Simulation summary

Formula; Case; Method; Remark; Binding energy of the reactant to the surface (negative if bound) [eV]; E_rxn (non-interacting reactants to non-interacting products) [eV]; Reaction energy ΔE at the best site sampled, with reactants and products at infinite separation [eV]; Reaction energy from isolated reactants to adsorbed products (before desorption) [eV]; Desorption energy E_des of the gaseous product [eV]
α-cristobalite SiO2(101) with a single-silanol density of 4.9 nm⁻²; "reaction O-SiH(NMe2)2* + Me2NNH2 → O-SiH(NMe2)(NHNMe2)* + HNMe2 (co-reactant's ligand exchange; following O-H* + SiH(NMe2)3 → O-SiH(NMe2)2* + HNMe2; the grafted Si is bonded to one O of the surface), 1.63 nm² cell"; r2SCAN+rVV10; not checked against measurements; -1.07; -0.03; -0.21; -0.75; 0.72
Si(100)-(2×1):H (one H per dimer atom); reaction Si-H* + LaCp3 → Si-La(C5H5)2* + CpH (ligand exchange on a hydrogen-ended surface), 1.18 nm² cell; rev-vdW-DF2//r2SCAN+rVV10; not checked against measurements; -0.77; 0.94; 0.67; 0.20; 0.73